Computed values

We ran PBEsol + Landauer transport on Ti substituting for Ru at the Σ5 (310)[001] symmetric tilt grain boundary in CsCl-type RuAl (1.18 solute atoms per nm²) (remark: the same calculation in r2SCAN missed its lab check on pure metals' clean boundaries; may not be converged) and found that its excess specific resistance relative to the clean boundary is 0.010 fΩ m², its resistance-area product is 2.26 fΩ m², its mean reflection coefficient for electrons is 74.7 % and its Landauer–Büttiker conductance per unit area is 0.3313 ×10¹⁵ S/m². When P at the Σ13 (510) symmetric tilt boundary with a [001] tilt axis in bcc molybdenum (interstitial dopant, areal concentration 1.32×10¹⁸ m⁻²) is calculated with PBEsol + Landauer transport (remark: the same calculation in r2SCAN missed its lab check on pure metals' clean boundaries; the functionals differ widely on the added resistance; may not be converged), the excess specific resistance relative to the clean boundary is 0.040 fΩ m², the resistance-area product is 0.600 fΩ m², the mean reflection coefficient for electrons is 43.3 % and the Landauer–Büttiker conductance per unit area is 0.7213 ×10¹⁵ S/m². We ran PBEsol + Landauer transport on Mn at the Σ9 (221)[1-10] symmetric tilt boundary in face-centred cubic Cu (substitutional at Cu site, 5.21 solute atoms/nm²) (remark: the same calculation in r2SCAN missed its lab check on pure metals' clean boundaries; what a magnetic solute adds depends strongly on the functional; may not be converged) and found that its excess specific resistance relative to the clean boundary is 0.138 fΩ m², its resistance-area product is 0.385 fΩ m², its mean reflection coefficient for electrons is 30.5 % and its Landauer–Büttiker conductance per unit area is 0.7930 ×10¹⁵ S/m². When P substituting for Sc at the Σ11 (113)[1-10] symmetric tilt grain boundary in L12 Al3Sc (1.81 solute atoms per nm²) is calculated with PBEsol + Landauer transport (remark: the same calculation in r2SCAN missed its lab check on pure metals' clean boundaries; the solute changed the boundary's structure; may not be converged), the excess specific resistance relative to the clean boundary is -0.31 fΩ m², the resistance-area product is 1.41 fΩ m², the mean reflection coefficient for electrons is 44.7 % and the Landauer–Büttiker conductance per unit area is 0.3180 ×10¹⁵ S/m². We ran LAK + Landauer transport on NiAl (CsCl structure) Σ3 (111)[1-10] STGB containing interstitial C (solute concentration per unit boundary area: 1.76 nm⁻²) (remark: the same calculation in r2SCAN missed its lab check on pure metals' clean boundaries; may not be converged) and found that its excess specific resistance relative to the clean boundary is 0.276 fΩ m², its resistance-area product is 0.994 fΩ m², its mean reflection coefficient for electrons is 51.7 % and its Landauer–Büttiker conductance per unit area is 0.5204 ×10¹⁵ S/m². We ran LAK + Landauer transport on interstitial carbon at an asymmetric 22° grain boundary in hexagonal close-packed ruthenium, boundary planes (10 -9 -1 7)/(5 -11 6 7) (site no. 96 of 101 in order of increasing energy from a machine-learning potential, 0.84 solutes per nm²) (remark: the same calculation in r2SCAN missed its lab check on pure metals' clean boundaries) and found that its excess specific resistance relative to the clean boundary is 0.054 fΩ m², its resistance-area product is 0.718 fΩ m², its mean electron reflection probability for incidence from the (10 -9 -1 7) grain is 52.8 %, its mean electron reflection probability for incidence from the (5 -11 6 7) grain is 53.9 % and its Landauer–Büttiker conductance per unit area is 0.7431 ×10¹⁵ S/m². When Mn segregated at the fcc Rh Σ5 (210)[001] symmetric tilt GB (substitutional at Rh site, 3.1 solute atoms/nm²) is calculated with LDA + Landauer transport (remark: the same calculation in r2SCAN missed its lab check on pure metals' clean boundaries; what a magnetic solute adds depends strongly on the functional; may not be converged), the excess specific resistance relative to the clean boundary is 0.094 fΩ m², the resistance-area product is 0.410 fΩ m², the mean reflection coefficient for electrons is 49.1 % and the Landauer–Büttiker conductance per unit area is 1.196 ×10¹⁵ S/m². When Si substituting for Co at the asymmetric 61.9° grain boundary (1 -5 5)/(-7 -1 1) (Σ17) in fluorite CoSi2 (lowest-energy of the configurations sampled, 7.93 antisite atoms nm⁻²) is calculated with PBEsol + Landauer transport (remark: the same calculation in r2SCAN missed its lab check on pure metals' clean boundaries; includes any change in the boundary's own structure; a lower structure may exist; may depend on the cell's size; may not be converged), the excess specific resistance relative to the clean boundary is -0.2 fΩ m². When boron at the symmetric [1-10] tilt boundary Σ3 (112) of fcc iridium (interstitial dopant, areal concentration 1.38×10¹⁸ m⁻²) is calculated with LAK + Landauer transport (remark: the same calculation in r2SCAN missed its lab check on pure metals' clean boundaries; may not be converged), the excess specific resistance relative to the clean boundary is -0.034 fΩ m², the resistance-area product is 0.569 fΩ m², the mean reflection coefficient for electrons is 52.8 % and the Landauer–Büttiker conductance per unit area is 0.9271 ×10¹⁵ S/m². We ran r²SCAN + Landauer transport on interstitial C at the 52.2° Σ75 asymmetric GB in bcc W with (3 -4 0)/(2 -11 10) planes (site no. 122 of 135 in order of increasing energy from a machine-learning potential, 0.66 solutes per nm²) (remark: this method missed its lab check on pure metals' clean boundaries) and found that its excess specific resistance relative to the clean boundary is 0.020 fΩ m², its resistance-area product is 1.64 fΩ m², its mean electron reflection probability for incidence from the (3 -4 0) grain is 57.1 %, its mean electron reflection probability for incidence from the (2 -11 10) grain is 57.5 % and its Landauer–Büttiker conductance per unit area is 0.3486 ×10¹⁵ S/m². We ran PBEsol + Landauer transport on (101)-twinned MnP-type NiSi with Ni replaced by P at the twin boundary (solute concentration per unit boundary area: 0.99 nm⁻²) (remark: the same calculation in r2SCAN missed its lab check on pure metals' clean boundaries; a lower structure may exist; may not be converged) and found that its excess specific resistance relative to the clean boundary is -0.070 fΩ m², its resistance-area product is 1.54 fΩ m², its mean reflection coefficient for electrons is 49.3 % and its Landauer–Büttiker conductance per unit area is 0.3203 ×10¹⁵ S/m². We ran r²SCAN + Landauer transport on substitutional S on Si sites at the (113) twin boundary in C54 TiSi₂ (1.4 solute atoms per square nanometre, a-axis shortest, c-axis longest) (remark: this method missed its lab check on pure metals' clean boundaries; may not be converged) and found that its excess specific resistance relative to the clean boundary is 0.38 fΩ m², its resistance-area product is 2.05 fΩ m², its mean reflection coefficient for electrons is 55.3 % and its Landauer–Büttiker conductance per unit area is 0.2689 ×10¹⁵ S/m². We ran LAK + Landauer transport on substitutional Si on Al sites at the θ-CuAl₂ (101)[010] symmetric tilt boundary (solute concentration per unit boundary area: 4.34 nm⁻²) (remark: the same calculation in r2SCAN missed its lab check on pure metals' clean boundaries; a lower structure of the clean boundary exists; may not be converged) and found that its excess specific resistance relative to the clean boundary is 0.135 fΩ m², its resistance-area product is 0.812 fΩ m², its mean reflection coefficient for electrons is 43.7 % and its Landauer–Büttiker conductance per unit area is 0.5387 ×10¹⁵ S/m². When MoSi₂ (C11b structure) with Si replaced by Co at the (112)[1-10] STGB (solute concentration per unit boundary area: 1.22 nm⁻²) is calculated with LDA + Landauer transport (remark: the same calculation in r2SCAN missed its lab check on pure metals' clean boundaries; what a magnetic solute adds depends strongly on the functional; the functionals differ on the solute's moment; may not be converged; sensitive to the cell, as the crystal has few channels; its magnetic state is unsure), the excess specific resistance relative to the clean boundary is 22.0 fΩ m², the resistance-area product is 35.7 fΩ m², the mean reflection coefficient for electrons is 83.8 % and the Landauer–Büttiker conductance per unit area is 0.02348 ×10¹⁵ S/m².